DFT results

monoclinic LaRb3P2S8 in P2_1
functional: r2SCAN+rVV10
calculated least direct gap: 2.28 eV

tetragonal intermetallic BaYPd2 in P4/mmm
functional: r2SCAN meta-GGA
volume: 24.9 Å³/atom

orthorhombic nickel iron tin oxide (NiFeSnO4) in Imma
functional: HSE06 hybrid DFT
calculated band gap: 1.63 eV

RbAgPo in P63/mmc
functional: r2SCAN+rVV10
electron mass (in the ab plane): 0.019 m_e
electron mass (along c): 0.34 m_e

tetragonal intermetallic Hf3Ru4Zn in P4/mmm
functional: r2SCAN meta-GGA
interband ε2 (3 eV): 19
interband ε2 (5 eV): 12

FrNpBr6 in R-3m
functional: r2SCAN+rVV10
formation energy: -1.53 eV/atom

cubic CoSeS in P2_13
functional: r2SCAN meta-GGA
states at the Fermi level: 0.29 per eV per atom

tetragonal intermetallic CaScCu2 in P4/mmm
functional: r2SCAN meta-GGA
mean Bader basin volume (Ca): 15.0 Å³
mean Bader basin volume (Sc): 11.7 Å³
mean Bader basin volume (Cu): 25.5 Å³